| formula | symmetry | system | method | remark | result |
|---|---|---|---|---|---|
| ZrN | Fm-3m, No. 225 | in tension along [111], other stresses relaxed | r2SCAN | past the first instability in r2SCAN | true tensile stress at 35% strain 89.5 GPa; true tensile stress at 37.5% strain 92.0 GPa; true tensile stress at 40% strain 93.3 GPa; true tensile stress at 42.5% strain 94.1 GPa; true tensile stress at 45% strain 93.7 GPa; true tensile stress at 47.5% strain 92.1 GPa |
| Mo | Im-3m, No. 229 | ordered alloy with Se substituting for 1 of 16 Mo atoms, neutral Mo15Se cell of symmetry Pm-3m, in tension along [100], other stresses relaxed | PBEsol | - | true tensile stress at 13.8% strain 24.0 GPa; true tensile stress at 15% strain 22.9 GPa |
| Ni<sub>3</sub>Sn<sub>4</sub> | C2/m, No. 12 | Ni3Sn4-type structure, axes b < c < a, β = 105°, in tension along [100], other stresses relaxed | PBEsol | - | true tensile stress at 1% strain 1.47 GPa; true tensile stress at 2.5% strain 3.48 GPa; true tensile stress at 5% strain 6.55 GPa; true tensile stress at 7.5% strain 9.18 GPa; true tensile stress at 10% strain 11.1 GPa; true tensile stress at 12% strain 12.1 GPa |
| CuI | F-43m, No. 216 | in tension along [111], other stresses relaxed | r2SCAN | - | true tensile stress at 13.8% strain 6.95 GPa; true tensile stress at 14.4% strain 6.93 GPa; true tensile stress at 15% strain 2.02 GPa |